Relaxed structures from a DFT study of interstitial Ti at the perfect screw dislocation in Ge (Fd-3m)

They can include metastable forms and reference structures, such as a clean host or a free molecule. Learned potentials proposed many of the starting structures, and made any amorphous part.

The host after the guest has left (Ge576), relaxed in r2SCAN:
576
Lattice="21.2816 -19.7002 2.0054 20.7081 19.7002 -2.014 0 0 16.0607" pbc="T T T"
Ge 30.171 10.254 -0.976
Ge 13.861 9.395 -0.806
Ge 13.862 6.929 -0.707
Ge 27.83 9.5 -0.747
Ge 16.182 10.226 -0.647
Ge 23.174 10.288 -0.572
Ge 16.181 12.686 -0.645
Ge 25.487 13.589 -0.611
Ge 18.55 6.157 -0.515
Ge 25.515 6.202 -0.535
Ge 20.868 6.989 -0.486
Ge 20.853 9.45 -0.547
Ge 23.163 12.75 -0.53
Ge 18.497 13.52 -0.518
Ge 25.53 3.745 -0.378
Ge 18.477 15.978 -0.386
Ge 23.224 2.895 -0.294
Ge 18.587 3.694 -0.35
Ge 20.785 16.825 -0.338
Ge 20.717 19.279 -0.059
Ge 14.195 -0.473 0.05
Ge 16.454 0.381 -0.034
Ge 23.246 0.438 -0.025
Ge 34.007 0.38 0.008
Ge 40.824 0.409 -0.01
Ge 27.841 -0.395 0.078
Ge 5.843 0.466 0.089
Ge 25.74 -3.669 0.402
Ge 14.116 -2.939 0.379
Ge 5.717 2.915 0.378
Ge 36.091 3.642 0.443
Ge 28.058 -2.829 0.544
Ge 30.001 0.611 0.54
Ge 33.772 2.801 0.617
Ge 8.048 3.667 0.626
Ge 11.837 -3.876 0.674
Ge 8.045 6.145 0.722
Ge 30.465 -6.966 0.829
Ge 11.827 -6.297 0.76
Ge 31.34 6.993 0.947
Ge 10.358 9.414 0.973
Ge 31.354 9.447 0.992
Ge 9.472 -6.986 1.098
Ge 32.798 -6.196 1.14
Ge 10.359 6.95 1.067
Ge 32.817 -3.736 1.194
Ge 12.7 10.176 1.177
Ge 28.987 6.296 1.259
Ge 26.67 10.305 1.306
Ge 7.064 -2.782 1.441
Ge 12.753 2.803 1.394
Ge 28.98 3.878 1.365
Ge 15.048 6.116 1.355
Ge 17.356 9.419 1.392
Ge 24.345 9.478 1.428
Ge 26.67 12.768 1.355
Ge 15.024 13.463 1.362
Ge 35.134 -2.918 1.485
Ge 15.071 3.652 1.531
Ge 22.037 6.177 1.54
Ge 17.366 6.957 1.466
Ge 24.353 7.018 1.479
Ge 19.677 10.25 1.458
Ge 19.664 12.709 1.491
Ge 21.98 13.548 1.501
Ge 4.746 -3.643 1.555
Ge 26.706 2.921 1.634
Ge 21.948 16.006 1.646
Ge 10.76 -0.569 1.679
Ge 19.758 2.869 1.704
Ge 22.066 3.717 1.695
Ge 35.153 -0.482 1.954
Ge 17.535 -0.449 2.047
Ge 24.367 -0.399 2.029
Ge 2.293 0.434 1.988
Ge 12.975 0.373 1.964
Ge 19.831 0.413 2.002
Ge 37.425 0.378 2.017
Ge 26.624 0.457 1.987
Ge 6.975 -0.347 2.121
Ge 20.046 -16.838 2.286
Ge 22.35 -15.987 2.305
Ge 22.229 -3.701 2.302
Ge 17.594 -2.909 2.281
Ge 24.533 -2.849 2.343
Ge 22.323 -13.528 2.442
Ge 19.952 -7.003 2.442
Ge 22.264 -6.16 2.445
Ge 15.287 -3.755 2.39
Ge 37.281 2.823 2.388
Ge 4.542 3.732 2.391
Ge 17.664 -12.762 2.499
Ge 24.636 -12.69 2.511
Ge 17.649 -10.303 2.544
Ge 24.632 -10.229 2.541
Ge 19.966 -9.462 2.491
Ge 15.3 -6.213 2.534
Ge 15.343 -13.596 2.607
Ge 26.951 -6.929 2.599
Ge 29.305 -3.656 2.647
Ge 10.627 -2.896 2.622
Ge 26.948 -9.386 2.67
Ge 32.559 3.652 2.748
Ge 12.985 -9.496 2.763
Ge 12.988 -7.046 2.757
Ge 29.287 -6.13 2.772
Ge 9.2 3.003 2.76
Ge 32.55 6.116 2.86
Ge 33.995 -7.08 3.147
Ge 9.104 0.593 3.05
Ge 30.042 0.651 3.065
Ge 11.547 6.115 3.148
Ge 30.18 10.255 3.063
Ge 8.302 -6.137 3.18
Ge 31.644 -2.928 3.185
Ge 13.874 9.378 3.236
Ge 8.316 -3.659 3.29
Ge 30.201 3.054 3.3
Ge 11.551 3.643 3.306
Ge 13.876 6.92 3.328
Ge 27.841 7.035 3.326
Ge 27.839 9.49 3.293
Ge 16.188 10.221 3.389
Ge 23.168 10.282 3.448
Ge 16.185 12.681 3.4
Ge 25.481 13.579 3.402
Ge 36.309 -3.79 3.462
Ge 18.54 6.145 3.508
Ge 25.524 6.203 3.487
Ge 20.859 6.984 3.533
Ge 20.848 9.444 3.473
Ge 23.16 12.743 3.488
Ge 18.5 13.518 3.509
Ge 3.545 -2.841 3.626
Ge 16.26 2.829 3.61
Ge 25.548 3.744 3.635
Ge 38.604 -2.917 3.652
Ge 23.241 2.896 3.728
Ge 18.572 3.682 3.669
Ge 18.472 15.975 3.654
Ge 20.777 16.826 3.691
Ge 38.586 -0.465 3.98
Ge 3.372 -0.397 3.992
Ge 21.008 -0.416 4.04
Ge 27.945 -0.335 3.958
Ge 16.307 0.379 3.997
Ge 23.296 0.442 4.028
Ge 34.023 0.355 4.015
Ge 40.871 0.392 4.013
Ge 20.692 19.274 4.024
Ge 31.812 -0.624 4.114
Ge 13.989 -0.487 4.105
Ge 5.633 0.451 4.071
Ge 23.52 -16.813 4.287
Ge 18.879 -16.028 4.339
Ge 18.761 -3.731 4.306
Ge 21.066 -2.875 4.279
Ge 18.788 -6.191 4.445
Ge 25.739 -3.65 4.402
Ge 14.113 -2.938 4.396
Ge 5.708 2.916 4.396
Ge 18.84 -13.57 4.482
Ge 25.805 -13.511 4.521
Ge 21.153 -12.724 4.463
Ge 21.14 -10.264 4.5
Ge 23.458 -9.423 4.534
Ge 16.475 -7.032 4.529
Ge 23.448 -6.96 4.476
Ge 28.054 -2.791 4.506
Ge 36.094 3.622 4.47
Ge 16.481 -9.492 4.57
Ge 25.766 -6.118 4.561
Ge 33.783 2.766 4.626
Ge 14.172 -12.789 4.666
Ge 28.125 -12.696 4.685
Ge 14.167 -10.334 4.72
Ge 28.123 -10.241 4.691
Ge 11.78 -3.691 4.654
Ge 7.988 3.853 4.682
Ge 30.458 -7.002 4.838
Ge 11.782 -6.172 4.766
Ge 7.998 6.274 4.753
Ge 30.451 -9.459 4.926
Ge 31.382 6.905 4.961
Ge 10.358 9.427 4.99
Ge 31.369 9.386 5.006
Ge 9.468 -6.974 5.135
Ge 32.818 -6.322 5.119
Ge 32.84 -3.909 5.14
Ge 10.351 6.966 5.078
Ge 12.698 10.181 5.209
Ge 29.04 6.174 5.287
Ge 26.659 10.309 5.323
Ge 35.137 -3.001 5.449
Ge 7.075 -2.818 5.425
Ge 12.763 2.764 5.446
Ge 29.059 3.713 5.408
Ge 15.047 6.103 5.39
Ge 17.357 9.418 5.422
Ge 24.341 9.473 5.445
Ge 26.656 12.768 5.377
Ge 15.004 13.486 5.394
Ge 17.365 6.952 5.493
Ge 24.348 7.012 5.494
Ge 19.679 10.251 5.48
Ge 19.671 12.711 5.513
Ge 21.989 13.554 5.519
Ge 4.755 -3.66 5.565
Ge 26.734 2.918 5.65
Ge 15.077 3.632 5.564
Ge 22.032 6.174 5.555
Ge 9.072 0.551 5.693
Ge 19.753 2.865 5.716
Ge 22.061 3.714 5.705
Ge 21.959 16.014 5.663
Ge 35.194 -0.575 5.928
Ge 17.541 -0.454 6.009
Ge 6.857 -0.388 5.984
Ge 24.526 -0.386 6.049
Ge 37.444 0.318 6.046
Ge 19.826 0.407 5.989
Ge 26.856 0.474 5.996
Ge 12.851 0.327 6.132
Ge 2.285 0.428 6.073
Ge 20.047 -16.856 6.309
Ge 22.35 -16.004 6.321
Ge 22.245 -3.689 6.317
Ge 17.587 -2.912 6.289
Ge 15.282 -3.763 6.41
Ge 24.558 -2.84 6.359
Ge 37.271 2.769 6.41
Ge 4.536 3.732 6.407
Ge 22.322 -13.545 6.459
Ge 17.661 -12.767 6.518
Ge 24.636 -12.705 6.527
Ge 19.968 -9.46 6.51
Ge 19.958 -6.999 6.462
Ge 15.3 -6.224 6.543
Ge 22.273 -6.152 6.462
Ge 15.347 -13.615 6.63
Ge 17.651 -10.305 6.562
Ge 24.623 -10.248 6.555
Ge 26.932 -6.978 6.602
Ge 29.232 -3.708 6.6
Ge 31.803 -0.724 6.629
Ge 9.202 2.878 6.63
Ge 12.983 -9.509 6.749
Ge 26.946 -9.438 6.676
Ge 12.979 -7.046 6.724
Ge 29.248 -6.167 6.767
Ge 10.627 -3.023 6.785
Ge 32.612 3.489 6.827
Ge 32.567 6.011 6.901
Ge 31.577 -3.098 7.032
Ge 10.724 -0.612 7.068
Ge 30.175 10.24 7.053
Ge 33.987 -7.076 7.177
Ge 8.277 -6.129 7.204
Ge 11.528 6.12 7.158
Ge 8.275 -3.658 7.34
Ge 11.512 3.643 7.29
Ge 13.863 6.924 7.348
Ge 27.842 7.017 7.302
Ge 13.865 9.39 7.264
Ge 27.839 9.472 7.286
Ge 30.259 2.816 7.368
Ge 16.18 10.236 7.41
Ge 16.175 12.707 7.417
Ge 25.487 13.592 7.427
Ge 36.263 -3.755 7.496
Ge 18.551 6.151 7.529
Ge 25.525 6.189 7.493
Ge 20.855 9.448 7.492
Ge 23.174 10.288 7.465
Ge 23.165 12.75 7.507
Ge 18.498 13.528 7.522
Ge 3.566 -2.839 7.635
Ge 16.282 2.831 7.637
Ge 25.543 3.729 7.642
Ge 20.868 6.988 7.551
Ge 38.567 -2.895 7.669
Ge 23.234 2.889 7.732
Ge 18.586 3.69 7.689
Ge 18.462 15.986 7.652
Ge 20.774 16.828 7.7
Ge 3.526 -0.391 8.018
Ge 20.993 -0.423 8.032
Ge 33.885 -0.189 8.033
Ge 16.448 0.382 8.001
Ge 23.302 0.431 8
Ge 20.706 19.285 7.981
Ge 14.191 -0.473 8.082
Ge 38.439 -0.459 8.123
Ge 27.983 -0.395 8.106
Ge 30.29 0.438 8.082
Ge 40.749 0.375 8.056
Ge 5.844 0.471 8.122
Ge 23.509 -16.813 8.319
Ge 18.757 -3.731 8.318
Ge 21.066 -2.881 8.292
Ge 18.862 -16.05 8.358
Ge 25.738 -3.671 8.414
Ge 14.115 -2.94 8.411
Ge 5.718 2.921 8.409
Ge 18.832 -13.588 8.498
Ge 25.806 -13.509 8.547
Ge 21.145 -12.736 8.476
Ge 21.137 -10.274 8.515
Ge 23.455 -9.43 8.548
Ge 16.463 -7.041 8.547
Ge 23.445 -6.968 8.492
Ge 18.779 -6.194 8.46
Ge 28.059 -2.843 8.525
Ge 36.067 3.536 8.503
Ge 16.472 -9.506 8.588
Ge 25.766 -6.135 8.569
Ge 14.159 -12.81 8.686
Ge 14.147 -10.332 8.734
Ge 28.12 -10.219 8.736
Ge 11.835 -3.878 8.706
Ge 33.814 2.474 8.702
Ge 8.049 3.676 8.659
Ge 28.119 -12.672 8.753
Ge 30.449 -6.971 8.844
Ge 11.825 -6.301 8.792
Ge 8.048 6.159 8.754
Ge 30.454 -9.439 8.946
Ge 31.36 6.93 8.94
Ge 10.361 9.444 9.005
Ge 31.358 9.403 9.004
Ge 9.472 -6.994 9.129
Ge 32.794 -6.24 9.116
Ge 32.817 -3.796 9.07
Ge 10.362 6.97 9.101
Ge 12.691 10.245 9.221
Ge 34.984 -2.583 9.255
Ge 29.021 3.756 9.342
Ge 29.018 6.202 9.274
Ge 26.675 10.293 9.331
Ge 14.97 13.655 9.336
Ge 12.754 2.804 9.427
Ge 15.05 6.118 9.402
Ge 17.356 9.427 9.433
Ge 26.673 12.76 9.383
Ge 7.065 -2.776 9.474
Ge 17.366 6.961 9.504
Ge 24.359 7.008 9.505
Ge 24.35 9.47 9.456
Ge 19.678 10.255 9.493
Ge 19.663 12.714 9.524
Ge 21.98 13.552 9.534
Ge 4.75 -3.639 9.592
Ge 15.071 3.653 9.57
Ge 22.042 6.17 9.569
Ge 10.759 -0.569 9.711
Ge 19.763 2.86 9.733
Ge 26.721 2.903 9.653
Ge 22.071 3.708 9.72
Ge 21.948 16.011 9.675
Ge 2.285 0.438 10.022
Ge 12.973 0.374 9.996
Ge 19.841 0.403 10.024
Ge 26.73 0.444 10.007
Ge 17.54 -0.455 10.07
Ge 24.443 -0.407 10.055
Ge 36.923 0.213 10.085
Ge 31.744 -0.354 10.238
Ge 6.982 -0.34 10.15
Ge 20.019 -16.864 10.34
Ge 22.328 -16 10.342
Ge 22.239 -3.705 10.334
Ge 17.594 -2.915 10.312
Ge 15.286 -3.761 10.42
Ge 24.553 -2.86 10.373
Ge 37.24 2.697 10.45
Ge 4.546 3.742 10.422
Ge 22.313 -13.538 10.477
Ge 17.641 -12.803 10.535
Ge 24.63 -12.693 10.543
Ge 19.957 -9.479 10.523
Ge 19.949 -7.013 10.474
Ge 22.266 -6.167 10.477
Ge 15.32 -13.67 10.644
Ge 17.637 -10.331 10.577
Ge 24.63 -10.229 10.572
Ge 26.95 -6.92 10.624
Ge 15.297 -6.223 10.564
Ge 29.278 -3.628 10.617
Ge 26.949 -9.382 10.698
Ge 10.626 -2.895 10.652
Ge 12.982 -9.517 10.787
Ge 12.985 -7.06 10.785
Ge 29.285 -6.108 10.79
Ge 9.205 3.011 10.79
Ge 32.544 3.608 10.755
Ge 31.612 -2.812 10.918
Ge 32.533 6.092 10.885
Ge 9.11 0.6 11.08
Ge 30.176 10.25 11.066
Ge 33.971 -6.981 11.178
Ge 8.3 -6.134 11.204
Ge 11.551 6.129 11.178
Ge 8.316 -3.657 11.319
Ge 30.188 3.02 11.343
Ge 11.555 3.654 11.335
Ge 27.855 6.997 11.332
Ge 13.863 9.426 11.266
Ge 27.846 9.463 11.308
Ge 36.197 -3.511 11.36
Ge 13.873 6.953 11.36
Ge 16.17 10.289 11.391
Ge 16.146 12.777 11.378
Ge 25.483 13.58 11.426
Ge 18.545 6.14 11.535
Ge 25.53 6.19 11.509
Ge 20.852 9.442 11.501
Ge 23.172 10.28 11.474
Ge 23.163 12.741 11.514
Ge 18.485 13.545 11.524
Ge 16.265 2.821 11.638
Ge 20.863 6.981 11.559
Ge 18.446 16.004 11.643
Ge 3.545 -2.836 11.657
Ge 38.565 -2.836 11.656
Ge 18.576 3.677 11.696
Ge 25.551 3.729 11.656
Ge 20.764 16.837 11.708
Ge 30.06 0.624 11.769
Ge 23.243 2.887 11.751
Ge 38.506 -0.37 11.888
Ge 3.383 -0.39 12.015
Ge 16.309 0.372 12.021
Ge 23.308 0.431 12.035
Ge 40.828 0.413 12.03
Ge 20.705 19.288 12.009
Ge 13.99 -0.49 12.132
Ge 21.018 -0.424 12.055
Ge 27.864 -0.381 12.087
Ge 5.641 0.459 12.097
Ge 33.7 0.477 12.068
Ge 23.521 -16.807 12.317
Ge 18.763 -3.737 12.335
Ge 21.07 -2.882 12.309
Ge 18.821 -16.06 12.382
Ge 25.749 -3.662 12.443
Ge 14.112 -2.942 12.424
Ge 5.716 2.924 12.424
Ge 18.822 -13.595 12.517
Ge 21.139 -12.736 12.495
Ge 21.134 -10.273 12.532
Ge 23.446 -6.966 12.51
Ge 18.786 -6.199 12.475
Ge 28.076 -2.82 12.548
Ge 36.056 3.63 12.495
Ge 25.812 -13.497 12.552
Ge 16.473 -9.504 12.599
Ge 23.454 -9.428 12.565
Ge 16.471 -7.04 12.558
Ge 25.768 -6.125 12.596
Ge 14.158 -12.813 12.693
Ge 28.134 -12.674 12.717
Ge 14.158 -10.35 12.747
Ge 28.136 -10.21 12.722
Ge 11.78 -3.694 12.681
Ge 33.685 2.885 12.75
Ge 7.995 3.865 12.71
Ge 11.78 -6.176 12.791
Ge 8.005 6.288 12.782
Ge 30.465 -6.934 12.861
Ge 30.465 -9.408 12.957
Ge 31.348 6.949 12.966
Ge 31.354 9.416 13.019
Ge 10.363 9.454 13.014
Ge 32.781 -6.094 13.112
Ge 32.781 -3.592 13.084
Ge 10.358 6.988 13.104
Ge 9.466 -6.979 13.15
Ge 12.681 10.276 13.22
Ge 29.02 6.187 13.333
Ge 26.662 10.307 13.336
Ge 31.724 0.337 13.44
Ge 15.05 6.103 13.406
Ge 17.35 9.437 13.419
Ge 26.658 12.766 13.396
Ge 14.999 13.545 13.405
Ge 7.076 -2.817 13.453
Ge 35.108 -2.818 13.471
Ge 12.767 2.764 13.472
Ge 29.025 3.724 13.453
Ge 17.363 6.964 13.503
Ge 24.351 7.009 13.516
Ge 24.344 9.47 13.469
Ge 19.676 10.257 13.499
Ge 19.663 12.719 13.526
Ge 21.986 13.555 13.54
Ge 4.757 -3.659 13.591
Ge 15.082 3.632 13.586
Ge 22.036 6.171 13.579
Ge 9.076 0.554 13.72
Ge 19.756 2.862 13.741
Ge 26.708 2.922 13.689
Ge 22.064 3.711 13.73
Ge 21.953 16.015 13.677
Ge 35.126 -0.376 13.913
Ge 17.541 -0.458 14.03
Ge 6.862 -0.387 14.012
Ge 19.825 0.404 14.004
Ge 37.431 0.397 14.013
Ge 24.456 -0.394 14.094
Ge 2.296 0.437 14.088
Ge 26.748 0.473 14.059
Ge 12.855 0.327 14.159
Ge 20.052 -16.838 14.33
Ge 17.586 -2.915 14.316
Ge 22.356 -15.992 14.35
Ge 15.282 -3.764 14.437
Ge 22.245 -3.696 14.351
Ge 24.559 -2.846 14.396
Ge 37.277 2.831 14.428
Ge 4.545 3.738 14.435
Ge 22.33 -13.534 14.486
Ge 17.65 -12.767 14.547
Ge 19.964 -9.462 14.54
Ge 19.955 -7.001 14.493
Ge 22.27 -6.156 14.494
Ge 24.645 -12.691 14.558
Ge 17.646 -10.305 14.593
Ge 24.635 -10.232 14.586
Ge 26.953 -6.946 14.644
Ge 15.298 -6.224 14.57
Ge 15.328 -13.608 14.669
Ge 26.961 -9.413 14.711
Ge 12.977 -7.042 14.749
Ge 29.267 -3.647 14.687
Ge 9.204 2.879 14.656
Ge 12.977 -9.504 14.773
Ge 29.279 -6.121 14.816
Ge 10.628 -3.023 14.812
Ge 32.484 3.693 14.86
Ge 32.509 6.154 14.94
Ge 10.727 -0.611 15.096
Ge 33.953 -6.944 15.183
Ge 8.279 -6.132 15.226
Ge 31.631 -2.994 15.159
Ge 11.529 6.119 15.18
Ge 11.514 3.644 15.315
Ge 27.82 7.057 15.33
Ge 8.277 -3.66 15.365
Ge 36.268 -3.69 15.497
Ge 30.181 2.883 15.481
Ge 31.819 -0.611 15.643
Ge 38.587 -2.887 15.691
Ge 3.563 -2.839 15.658
Ge 16.285 2.829 15.662
Ge 3.525 -0.393 16.039
Ge 38.54 -0.438 16.006
Ge 20.957 -0.422 16.063
Ge 23.521 -16.806 16.341
Ge 18.753 -3.729 16.347
Ge 21.058 -2.878 16.32
Ge 18.874 -16.018 16.376
Ge 18.841 -13.564 16.524
Ge 21.155 -12.722 16.502
Ge 21.143 -10.264 16.544
Ge 23.448 -6.965 16.524
Ge 18.777 -6.19 16.489
Ge 25.813 -13.504 16.576
Ge 16.472 -9.492 16.616
Ge 23.459 -9.424 16.578
Ge 16.463 -7.033 16.576
Ge 25.766 -6.13 16.609
Ge 14.145 -12.772 16.717
Ge 28.125 -12.666 16.783
Ge 14.144 -10.305 16.763
Ge 28.127 -10.213 16.77
Ge 30.462 -9.433 16.979
